Computed values

crystal  space group  case  theory  remark  electron work function [eV]
WRu5Al4  #123  (101) face, 11.7 Å thick film  r2SCAN  -  3.99
BaNiCu2  #160  (11-20) face, 10.4 Å thick film  r2SCAN  -  2.66
In3PAs2  P-3m1  (10-10) surface, 13.7 Å film  MS-B86bl  -  4.37
L12 Fe3Ga  #221  (311) face, 5.4 Å thick film  r2SCAN+rVV10  -  4.37
PtAg2Cu4  #160  (11-20) face, 6.8 Å thick film  PBEsol  -  4.51
UCuSb2  P4/nmm  (100) surface, 6.4 Å film  optB86b-vdW+SOC  -  4.07
LaNi2Ga  -  (10-10) thin film, thickness ≈ 11 Å, indices referred to the ordered cell, Lu substituted for the outermost La  r2SCAN  -  3.84
Fe2CoNi  #47  (110) face, 4.0 Å thick film  vdW-DF2  -  4.73
Fe4Ni  -  (10-11) thin film, t_film ≈ 8 Å, surface ∥ parent {733}_cubic, outermost Fe → Mn  PBEsol  -  4.34
CaAg2Sn  #59  (100) face, 12.2 Å thick film  r2SCAN  -  3.96
Cu3In  #139  (100) face, 5.7 Å thick film  r2SCAN  -  4.37
CaMgAuIn  #12  (110) face, 12.4 Å thick film  HSE06  -  3.83
NbW5Mo4  #123  (110) face, 6.7 Å thick film  HISS  -  4.90
L12 TiAl3  -  (111) face, 11.4 Å thick film  MS-PBEl  -  4.29
ZrRuAl  #63  (100) face, 6.1 Å thick film  r2SCAN  -  4.14
AgBrCl  #8  isolated sheet, layer count 2  HSE06+D3(BJ)  doubtful  6.70
Ca4IrZn  #15  (001) face, 8.2 Å thick film  r2SCAN  -  2.90
Ca2YGa6  -  (10-10) film, about 13 Å thick ({11-20} on the underlying hexagonal axes)  HSE06  -  4.19
LaFe2Si  #166  (11-20) face, 4.0 Å thick film  r2SCAN  -  3.58
Ca2IrZn6  P-3m1  (0001) surface, 17.9 Å film  PBEsol  -  4.18
Ge3Te4  #12  (010) face, 9.9 Å thick film  HSE06  doubtful: the cells may differ in a second way, such as a distortion that only some of them made, so their differences needn't come from the stated change  4.87
TiAu  -  (100) thin film, ≈14-Å-thick layer  vdW-DF  -  3.98
W2IrRh  #123  (110) face, 7.7 Å thick film  SG4  -  4.69
NbIr2Cu  #139  (100) face, 3.9 Å thick film  r2SCAN  -  4.99